Task: estimate the HISS result for a missing La atom in hexagonal La2O3 (M_tot = 1 μ_B at q = 0, M_tot = 0 μ_B at q = -1, metastable state at q = 0) (remark: the same atoms are lower as another defect; the host also self-traps holes; from an extrapolated curve; such barriers missed their lab check, and real ones can be far lower).
Answer: classical activation energy for hole capture at charge -1, from the CC diagram 0.00 eV

Task: estimate the HISS result for N in an interstitial position in monoclinic indium gallium zinc oxide InGaZnO4 in P2/m (ordered cation arrangement, net magnetization 1 μB (q = +2), 2 μB (q = +1), local-minimum rather than ground-state structure for q = +2) (remark: one charge is never the lowest (negative U); the carrier changes its orbital on the way; from an extrapolated curve; such barriers missed their lab check, and real ones can be far lower).
Answer: classical activation energy for hole capture at charge +1, from the CC diagram 0.09 eV

Task: estimate the HISS result for interstitial Au in diamond cubic Si in Fd-3m (net spin 1 μB at charge 0 and 0 μB at charge -1, in a metastable form at charge -1) (remark: one charge is never the lowest (negative U); such barriers missed their lab check, and real ones can be far lower).
Answer: classical barrier to electron trapping by the defect in charge state 0, from configuration-coordinate curves 0.00 eV and ΔEb for e⁻ capture (Marcus), initial charge state 0 0.00 eV

Q: What does HSE06 give for C substituting for O in m-HfO2 (oxygen site having 3 hafnium neighbours, mean distance 2.08 Å, excess of spin-up over spin-down worth 0 μB at charge +6 and 1 μB at charge +5) (remark: it has rearranged away from the named sites; one charge is never the lowest (negative U); an unsure charge correction; the host also self-traps holes; such barriers missed their lab check, and real ones can be far lower)?
A: The classical activation energy for hole capture at charge +5, from the CC diagram is 0.05 eV and the Marcus activation energy for hole capture by the defect in charge state +5 is 0.09 eV.